1. LaCu2Ga2 [I4/mmm]: revTPSS density of electronic states g(E) within roughly 0.2 eV on either side of the Fermi level 0.586 states/eV per atom
2. Cu3 Mg1 S2 Te2 [#160]: GGA-PBEsol density of electronic states g(E) within roughly 0.2 eV on either side of the Fermi level 0.531 states/eV per atom
3. As1 Ni1 Ti1 [#194], at the lattice parameters of HfNiAs: GGA-PBEsol density of electronic states g(E) within roughly 0.2 eV on either side of the Fermi level 0.840 states/eV per atom, largest on-site spin moment 0.000 Bohr magnetons
4. In1 Sc2 Te2 Y1 [#99], (001) biaxial strain, ε∥ = +1.6%, ε⊥ = 0: r²SCAN+rVV10 density of electronic states g(E) within roughly 0.2 eV on either side of the Fermi level 0.898 states/eV per atom
5. Cu1 Mg2 Sc2 [#139], ε = -1.5% along [100], all other strain components zero: LDA density of electronic states g(E) within roughly 0.2 eV on either side of the Fermi level 0.945 states/eV per atom
6. Pt6SiGe3 [C2/m], +1.6% uniaxial strain along [100]: vdW-DF2 density of electronic states g(E) within roughly 0.2 eV on either side of the Fermi level 0.453 states/eV per atom, total energy per atom referenced to zero strain 0.622 meV/atom, tension-positive uniaxial stress 0.830 GPa
7. NbNi6Si [P-6m2]: HSE density of electronic states g(E) within roughly 0.2 eV on either side of the Fermi level 0.252 states/eV per atom
8. Ga1 Ge1 [#8]: HSE density of electronic states g(E) within roughly 0.2 eV on either side of the Fermi level 0.199 states/eV per atom, average electron speed at the Fermi level 10.99 10⁵ m/s
9. Hf3 O2 S2 Sc1 [#156], at the lattice parameters of ScHf3C2S2: HSE12s density of electronic states g(E) within roughly 0.2 eV on either side of the Fermi level 0.501 states/eV per atom
10. Mo2 P4 Ta1 Zr1 [#38]: r²SCAN density of electronic states g(E) within roughly 0.2 eV on either side of the Fermi level 0.300 states/eV per atom
11. Au2 Ge2 Sc1 Y1 [#156], (0001) biaxial strain, ε = +1.6%: HSE (remark: doubtful: the average over energy may be far from the value at the Fermi level itself, and can even change the other way) density of electronic states g(E) within roughly 0.2 eV on either side of the Fermi level 0.163 states/eV per atom
12. Mo1 N2 W1 [#187], at the lattice parameters of ZrWN2: r²SCAN density of electronic states g(E) within roughly 0.2 eV on either side of the Fermi level 0.773 states/eV per atom, average electron speed at the Fermi level 4.199 10⁵ m/s
13. Ba1 Pt3 [#166]: HSE (remark: doubtful) density of electronic states g(E) within roughly 0.2 eV on either side of the Fermi level 0.295 states/eV per atom, average electron speed at the Fermi level 8.136 10⁵ m/s
14. As2O2Se [I4/mmm]: LDA density of electronic states g(E) within roughly 0.2 eV on either side of the Fermi level 0.064 states/eV per atom
15. Ca2Cu2AsSb [P-6m2], +2.4% biaxial strain in the (10-10) plane: GGA-PBEsol density of electronic states g(E) within roughly 0.2 eV on either side of the Fermi level 0.192 states/eV per atom, total energy per atom referenced to zero strain 8.686 meV/atom, mean in-plane stress (negative in compression) 2.659 GPa
16. L12 MnNi3 [Pm-3m], +1% uniaxial strain along [001]: HISS (remark: doubtful: the run may have ended in a false, metastable or unconverged electronic or spin state) density of electronic states g(E) within roughly 0.2 eV on either side of the Fermi level 0.305 states/eV per atom, spin polarization near EF -28.36 %, total energy per atom referenced to zero strain -0.139 meV/atom, tension-positive uniaxial stress -0.060 GPa
17. Ru2 Ta1 V1 [#123]: GGA-PBEsol density of electronic states g(E) within roughly 0.2 eV on either side of the Fermi level 1.490 states/eV per atom, average electron speed at the Fermi level 3.268 10⁵ m/s, GH 74.60 GPa, aggregate Young's modulus Y (VRH) 204.9 GPa, stiffness matrix element C11 374.4 GPa, stiffness matrix element C12 205.6 GPa
18. TiTa2Mo [F-43m]: r²SCAN density of electronic states g(E) within roughly 0.2 eV on either side of the Fermi level 1.435 states/eV per atom, average electron speed at the Fermi level 4.708 10⁵ m/s, direction-averaged Drude plasma frequency 7.605 eV, ⟨ρλ⟩ (orientational average) 4.585 10⁻¹⁶ Ω m²
19. MgPt6Zn [Fm-3m]: HSE (remark: doubtful) density of electronic states g(E) within roughly 0.2 eV on either side of the Fermi level 0.727 states/eV per atom
20. TiAs [P-6m2], -1% biaxial strain in the (0001) plane: AM05 density of electronic states g(E) within roughly 0.2 eV on either side of the Fermi level 0.923 states/eV per atom, average electron speed at the Fermi level 2.435 10⁵ m/s, spin polarization near EF -20.87 %, largest on-site spin moment 0.481 Bohr magnetons, total energy per atom referenced to zero strain 1.775 meV/atom, mean in-plane stress (negative in compression) -1.476 GPa
21. Cu2 Si1 [#71]: LDA density of electronic states g(E) within roughly 0.2 eV on either side of the Fermi level 0.259 states/eV per atom, average electron speed at the Fermi level 8.598 10⁵ m/s
22. C3 Nb1 Ti2 W3 [#156]: GGA-PBEsol density of electronic states g(E) within roughly 0.2 eV on either side of the Fermi level 0.445 states/eV per atom, GH 134.7 GPa, aggregate Young's modulus Y (VRH) 344.5 GPa, stiffness matrix element C11 473.8 GPa, stiffness matrix element C12 142.9 GPa, stiffness matrix element C13 156.0 GPa
23. Cu3 P1 S4 [#215]: r²SCAN-L density of electronic states g(E) within roughly 0.2 eV on either side of the Fermi level 0.122 states/eV per atom
24. HfSnSe2Te2 [P-3m1], -3.6% uniaxial strain along [0001]: r²SCAN density of electronic states g(E) within roughly 0.2 eV on either side of the Fermi level 0.137 states/eV per atom